In the lab, Mo3Si (Pm-3n) shows a formation enthalpy of -27.82 kcal/mol (298 K). LDA gives A15 Mo3Si in Pm-3n (remark: doubtful: it includes the strain energy of another functional's geometry) a formation enthalpy of -0.35 eV per atom.
optB88-vdW gives NbRuCoAl in F-43m (remark: doubtful: it includes the strain energy of another functional's geometry) a formation enthalpy of -0.47 eV per atom.